One impact of a neutral 56 eV Ar atom on graphite(0001) (incident along the normal, aimed at a point 0.1 Å from the highest C atom, on a line that passes 0.10 Å from C at the top and 1.36 Å from C at the top, slab at 0 K, depths below the host's highest atom, negative above it) was studied in r2SCAN molecular dynamics (remark: one trajectory, not a mean), where its projectile d_NN (t = 31.7 fs) equals 2.16 Å, its projectile d_NN (t = 70 fs) equals 2.04 Å, its projectile d_NN (t = 90.1 fs) equals 2.40 Å, its projectile d_NN (t = 104.1 fs) equals 2.96 Å, its projectile d_NN (t = 117.2 fs) equals 3.41 Å and its projectile d_NN (t = 130.4 fs) equals 3.76 Å.

Within scalar-relativistic r2SCAN, the isolated neutral Fe–Lu diatomic system (lowest state identified, spin-unrestricted SCF) is found to have a S² expectation value at an internuclear distance of 0.3 Å of 3.76, a S² expectation value at an internuclear distance of 0.35 Å of 3.76, a S² expectation value at an internuclear distance of 0.4 Å of 3.75, a S² expectation value at an internuclear distance of 0.45 Å of 0.77, a S² expectation value at an internuclear distance of 0.5 Å of 0.76 and a S² expectation value at an internuclear distance of 0.6 Å of 0.75.

Within r2SCAN+rVV10, atomic Cl adsorbed on α-cristobalite SiO2(101) with 4.9 Si-CH3 per nm² (surface coverage 0.61 /nm²) (remark: not checked against measurements; at best metastable, as a reacted form is lower in r2SCAN+rVV10) is found to have an adsorption energy, negative when adsorption is favourable of -0.33 eV and an adsorption energy using one-half the total energy of free Cl2 as the zero of 0.98 eV.

Vacancy-mediated platinum diffusion in tantalum disilicide (P6_222) (on the Si sublattice, in a pair with one Si vacancy) was studied in r²SCAN (remark: this method missed its lab check), where its extrinsic diffusion activation energy (fixed vacancy concentration) equals 0.81 eV.

A vacancy of O in hexagonal La2O3 (P-3m1) (on the O site with 4 La neighbours at a mean 2.39 Å, net spin 0 μB at charge +2 and 1 μB at charge +1, in a metastable form at charge +1) was studied in DD-r2SCAN, where its mass-weighted atomic displacement between the relaxed +2 and +1 charge states equals 3.69 amu^½ Å and its largest shift in atomic position between the relaxed +2 and +1 charge states equals 0.20 Å.

Within HSE06, tetragonal P42/nmc HfO2 co-doped with Nb on 12.5% of cation sites and N on 6.25% of anion sites (0 GPa, Hf28Nb4O60N4 quasirandom supercell, single configuration) (remark: not checked against measurements; the tetragonal cell is distorted, and is tetragonal only on average) is found to have a mean optical dielectric constant of 4.76.

Er_Zr in zirconia (Pca2_1) (dopant-favourable growth limit, (Δμ_Er, Δμ_Zr) = (-8.12, -8.99) eV with respect to the elements) was studied in r2SCAN with HSE06 band edges (remark: the guest's 4f shell is frozen; not checked against measurements), where its E_f(q = +1, E_F = E_VBM) equals 1.08 eV, its E_f(q = -1, E_F = E_VBM) equals 2.55 eV and its ΔH_f (E_F = E_VBM + E_g/2) equals -0.20 eV.

An O atom (bonded to 2 Si at 1.61 to 1.67 Å with an angle of 125°; 2.3 Å from the defect's centre; 0.8 Å into the amorphous Si3N4 from the interface) at a Si dangling bond (backed by two N and one O) with added Cl (charge 0; 0.1 Å into the amorphous SiO2 from the interface) in a stack of SiO2 film on Si3N4 was studied in r2SCAN ΔSCF on HSE06 geometries (remark: atoms' shifts narrowly missed their lab check; one small model of the interface; includes this model's interface dipole), where its core-level shift (CLS) of O 1s from its mean binding energy inside the pristine (defect-free) amorphous SiO2 equals -0.30 eV.

Within r2SCAN + Landauer transport, H impurity at an interstitial site in the Σ75 asymmetric GB of fcc Cu, θ = 52.2°, (3 -4 0)/(2 -11 10) (151 sites prescreened with a machine-learned potential, this one at rank 18 from the most stable, 1.04 solute atoms per square nanometre) (remark: this method missed its lab check on pure metals' clean boundaries; may depend on the cell's size) is found to have an excess specific resistance relative to the clean boundary of 0.015 fΩ m², an areal resistance of 0.210 fΩ m², an average probability of electron reflection of 19.7 % and a G/A (Landauer) of 0.9376 ×10¹⁵ S/m².

Within rev-vdW-DF2//r2SCAN+rVV10, the reaction [CO2]H* + RuO4 → [CO2]ORuO2(OH)* at a full inhibitor layer of HCOOH (bound by HCOOH + NH2* → CHO2* + NH3; 4.3 per nm²) on amorphous Si3N4 with 4.3 NH2 and 4.3 NH per nm² (1.16 nm² cell) (remark: not checked against measurements; its edge-sharing tetrahedra may be unusually reactive; one patch of a glass that a learned potential made; the slab has a lower form) is found to have a ΔE_TS (vs. separated reactants) of 0.32 eV, an activation barrier relative to the adsorbed state of 0.76 eV and a reaction energy from the separated reactants to the adsorbed products of -1.80 eV.

the gas-phase reaction B(SiH3)Cl2 → B(SiH3)Cl + Cl was studied in a collision-limit estimate on CCSD(T)//PBE0-D3(BJ) (remark: not checked against measurements), where its log₁₀ of the upper-bound high-pressure-limit rate coefficient in s⁻¹ at 200 °C equals -37.0, its log₁₀ of the upper-bound high-pressure-limit rate coefficient in s⁻¹ at 300 °C equals -27.7 and its log₁₀ of the upper-bound high-pressure-limit rate coefficient in s⁻¹ at 400 °C equals -21.1.

Within RPBE//r2SCAN+rVV10, the reaction SiH2Cl2(g) → SiHCl2* + H* (dissociative adsorption) at two bonded surface atoms (bare Ge and bare Ge) on otherwise H-terminated Si(110) (1.25 nm² simulation cell) (remark: r2SCAN+rVV10 missed its lab check on barriers) is found to have an E_a from the adsorbed state of 0.77 eV, a relative energy of the transition state (zero = separated reactants) of 1.03 eV, a backward reaction barrier of 1.85 eV and an overall barrier height, largest energy difference between any state and a later, higher one of 1.03 eV.

hexagonal SiC (4H, P6₃mc) containing 7.6×10²⁰ B atoms/cm³ in place of 1.56% of the Si atoms (r2SCAN cell dimensions of the dopant-free crystal, periodic neutral dopants, h site 4-fold coordinated by C, local point group 3m, spin-orbit effects excluded) was studied in TASK on r2SCAN geometries (remark: the same calculation in HSE06 missed its lab check; another form is close in energy, and other methods may prefer it), where its hole optical mass from rigid-band filling of the pure host to the same carrier concentration equals 1.05 m0 and its unscreened plasma energy of the undoped host in the rigid-band approximation at the same hole concentration equals 0.999 eV.

Zn in place of one Si atom in the top plane of the Si-terminated hexagonal MoSi2(10-11) surface was studied in rev-vdW-DF2 (remark: this method missed its lab check on pure metals), where its substitution energy of Zn for Si relative to bulk Zn and bulk Si equals 0.73 eV and its E_segr from a like site at 4.5 Å depth to this site (negative if exothermic) equals -0.16 eV.

La_W in tungsten trioxide (P2_1/c) was studied in r²SCAN (remark: this charge state isn't settled), where its r_min(La–O), charge state q = +3 equals 2.18 Å, its La displacement from the ideal lattice site, charge state +3 equals 0.40 Å, its r_min(La–O), charge state q = +1 equals 2.29 Å, its La displacement from the ideal lattice site, charge state +1 equals 0.78 Å, its r_min(La–O), charge state q = -1 equals 2.25 Å and its La displacement from the ideal lattice site, charge state -1 equals 0.52 Å.

the decomposition of surface-bound SiH2OCH(CH3)2 to surface-bound CH3CH(CH3)O and SiH2 on silicon-terminated C54-TiSi2(111) was studied in harmonic transition-state theory on r2SCAN+rVV10//rev-vdW-DF2 (remark: the same calculation in rev-vdW-DF2 missed its lab check on barriers), where its decadic logarithm of the forward rate coefficient in s⁻¹ at 200 °C equals 9.2, its decadic logarithm of the forward rate coefficient in s⁻¹ at 300 °C equals 9.9, its decadic logarithm of the forward rate coefficient in s⁻¹ at 400 °C equals 10.4 and its base-10 logarithm of the per-site reverse rate constant in s⁻¹ at 300 °C and unit coverages equals 10.3.

Within r2SCAN+rVV10 on rescaled rev-vdW-DF2 geometries, Ag in place of one Pd atom 2.3 Å below the Pd(111) surface (remark: the same calculation in rev-vdW-DF2 missed its lab check on pure metals) is found to have a substitution energy of Ag for Pd relative to bulk Ag and bulk Pd of -0.13 eV and an E_segr from a like site at 4.5 Å depth to this site (negative if exothermic) of -0.06 eV.

Within PBE0-D3(BJ)//ωB97X-D3(BJ), the gas-phase ion-pair formation e⁻ + SiFClI2 → SiFI2⁺ + Cl⁻ + e⁻ (remark: not checked against measurements) is found to have a minimum energy thermochemically required for the reaction at 0 K of 8.55 eV.

Within r²SCAN, a pair of substitutional Ga and In atoms on the Ag sublattice of silver (Fm-3m) (cell with 108 lattice sites, actual separation 4.14 Å, nominal site separation 4.11 Å, 4 mutual host neighbours) is found to have a change in total relaxation volume on association of the two defects of 0.9 Å3, a greatest distance moved by a host atom of 0.03 Å, a QTAIM atomic charge q(Ga) of 0.27 e, a shortest gallium-silver distance of 2.88 Å, a Ga off-site displacement of 0.02 Å and a QTAIM atomic charge q(In) of 0.47 e.

the reaction CH3C(CH2)OH* → CH3C(CH)OH* + H* on Ni(111) was studied in r2SCAN+rVV10//rev-vdW-DF2 (remark: not checked against measurements), where its ΔE of reaction with adsorbates at infinite separation equals -0.15 eV.

Within ωB97X-D3(BJ), gaseous GaMe2Br⁻ (doublet, anion of: bromodimethylgallium) is found to have a stockholder (Hirshfeld) charge on Ga of 0.07 e, a stockholder (Hirshfeld) charge on each methyl ligand of -0.31 e, a stockholder (Hirshfeld) charge on Br of -0.44 e, a Hirshfeld spin population on the Ga atom of 0.71, a Hirshfeld spin population on each methyl ligand of 0.11 and a Hirshfeld spin population on the Br atom of 0.07.

the isolated neutral Sc–Se diatomic system (state: lowest found, energy reference: free atoms) was studied in scalar-relativistic ωB97M-V (remark: not checked against measurements), where its interaction energy at a separation of 0.6 Å equals 704.3 eV, its interaction energy at a separation of 0.7 Å equals 431.1 eV, its interaction energy at a separation of 0.8 Å equals 277.2 eV, its interaction energy at a separation of 0.9 Å equals 180.6 eV, its interaction energy at a separation of 1 Å equals 117.2 eV and its interaction energy at a separation of 1.1 Å equals 75.90 eV.

Within LAK ΔSCF on r2SCAN geometries, an O atom (neighbours In at 2.07 Å (which has 4 O), Zn at 2.12 Å (4 O), In at 2.14 Å (5 O), In at 2.18 Å (5 O); 2.53 Å from the defect) at an O vacancy holding one H (charge +1; as H on metal; the missing O was bonded to 1 In, 1 Ga and 1 Zn; nearest metals Ga at 1.7 Å, Zn at 2.0 Å, In at 2.3 Å, Ga at 2.8 Å and Ga at 3.3 Å) in InGaZnO4 in a low-density amorphous state at 5.53 g/cm³ (remark: not checked against measurements; a learned potential made the glass; includes a lasting rearrangement of the glass; without the cell's charged background, about 0.2 eV higher per unit of positive charge) is found to have a ΔBE(O 1s) relative to the O mean in the defect-free film of 0.48 eV.

Within r2SCAN+rVV10, polar orthorhombic (Pca21) ZrO2 with Y on 12.5% of the cation sites, Si on 6.25% of the cation sites and compensating vacancies on 3.12% of the O sites (stress-free, one quasi-random Zr26Y4Si2O62 cell) is found to have an effective CN of Y of 6.8, a mean interatomic distance from Y to its bonded neighbors of 2.287 Å, an effective CN of Zr of 6.3, a mean interatomic distance from Zr to its bonded neighbors of 2.132 Å, an effective CN of Si of 4.3 and a mean interatomic distance from Si to its bonded neighbors of 1.708 Å.